First-principles data

formula, case, method, remark, result
gas-phase dissociation SiCl2(NMe2)2 → SiCl2(NMe2) + NMe2, -, r²SCAN-D4//ωB97X-D3(BJ), not checked against measurements, dissociation energy at 0 K 3.79 eV
Si(111) whose top-layer Si atoms each carry one H, "etch step (*Si)SiF3 + H2O(g) → *SiH + SiF3(OH)(g) (H2O breaking the last Si-Si back bond; once the site has reacted with 2 HF), 1.15 nm² supercell", transition-state theory on r²SCAN+rVV10, this method missed its lab check on barriers; a lower path may exist, "log10 of the rate of passing over the activation barrier in s⁻¹ per available site, gas reactant at 1 Torr, 25 °C -19.8; log10 of the rate of passing over the activation barrier in s⁻¹ per available site, gas reactant at 1 Torr, 250 °C -10.3; log10 of the rate of passing over the activation barrier in s⁻¹ per available site, gas reactant at 1 Torr, 600 °C -5.2; log10 k_ads→TS (s⁻¹) at 25 °C, adsorbed state as reactant -13.7; log10 k_ads→TS (s⁻¹) at 250 °C, adsorbed state as reactant -3.2"
a free-standing (001) film of 6 cation layers cut from polar orthorhombic (Pca21) HfO2, "polar axis c, with 1 H2O taken up on each face per 26 Å² cell, faces named by its polarization as cut", one-shot HSE06 on r²SCAN+rVV10 orbitals and geometries, "the same calculation in r2SCAN+rVV10 missed its lab check; the film left that phase as it relaxed, and what it became depends on the search; rough, as the bare film leaves this phase", ΔE per adsorbed H2O with respect to the clean film (negative when adsorption is favored) -1.141 eV
Ag at the Mo(110)/TiN(111) coincidence interface with Ti-terminated TiN, "1 solute per 0.98 nm², 14:13 surface unit cell match, twist angle 0.8°, TiN strain 0.2% and -2.7%", GGA-PBEsol, "the same calculation in r2SCAN missed its lab check; an idealized interface, with no sites tried inside the TiN", "change in Griffith work of interfacial separation per solute atom (Rice-Wang, negative if embrittling), solute on the TiN fracture surface -1.26 eV"